Computed values

crystal  symmetry  system  method  remark  result  experiment
ordered Sn1.5Ge1.5Pb  R3m  -  DFT (PBEsol)  -  density of states within about 0.2 eV of the Fermi level 0.134 states/eV per atom  -
Hf1 S4 Se2 Ti2  Cm  under an applied pressure of 8 GPa  r2SCAN meta-GGA  -  density of states within about 0.2 eV of the Fermi level 0.138 states/eV per atom  -
Be1 Cd3 Mg2 Te6  P3m1  -1.5% equibiaxial strain in (0001)  r2SCAN meta-GGA  -  mean electron mass 0.15 electron masses  -
Ti2Co  I4/mcm  -  HSE06 hybrid DFT  doubtful: the cell is unstable against strain in DFT  elastic constant C11 191.7 GPa; elastic constant C12 213.4 GPa; elastic constant C13 74.13 GPa; elastic constant C33 292.9 GPa; elastic constant C44 42.41 GPa  -
Hg1 Mn1 Se1 Te1  P-4m2  -  r2SCAN meta-GGA  not the ground state  largest spin moment on one atom 4.438 μB  -
La3Cu3Sb4  I-43d  -  HSEsol  -  theoretical smallest direct gap 0.603 eV; median energy of the optical transitions 2.452 eV  -
Se (selenium)  C2/m  under an applied pressure of 8 GPa  SCAN+rVV10  doubtful: the k-mesh, or the interpolation on it, may be too coarse  enthalpy relative to the R-3m structure -8.910 meV/atom  -
Sb2 Sr1 Ta1  R-3m  -  revTPSS  doubtful: it includes the strain energy of another functional's geometry  energy of formation -0.32 eV per atom  -
Sc3CoGa3Ge2  P-62m  -  PET-OMat-S (machine-learned potential)  -  bulk modulus 94 GPa  -
Ag1 La4 O7  C2/m  -  SevenNet-0 (machine-learned potential)  without LO-TO splitting  top optical phonon 497 cm⁻¹  -
TaAl8  I4/mmm  -  r2SCAN meta-GGA  -  density of states within about 0.2 eV of the Fermi level 0.523 states/eV per atom  -
SrTi3O7  P21/m  +2% uniaxial strain along [100]  r2SCAN meta-GGA  -  longest distance from O to its first shell of neighbours 2.417 Å; mean transverse strain -0.534 %  -
wurtzite zinc telluride  -  -2% strain applied along the [11-20] axis  AM05  -  hole mass (harmonic mean over directions) 0.231 m_e; energy relative to the unstrained cell 2.429 meV/atom; uniaxial stress, positive in tension -1.377 GPa  unstrained ZnTe (phase not stated): hole mass = 0.6 m_e (directional geometric average mass)
Al7 As3 P2 Sb2  Cm  fixed Ga7P2As3Sb2 cell  HSE06 hybrid DFT  -  theoretical smallest direct gap 1.280 eV  -
Ir4 Ru1 Si5  Cmmm  -  r2SCAN meta-GGA  -  density of states within about 0.2 eV of the Fermi level 0.300 states/eV per atom  -
Lu2AlNbO7  Cm  -  SCAN  doubtful  hole mass (harmonic mean over directions) 3.279 m_e  -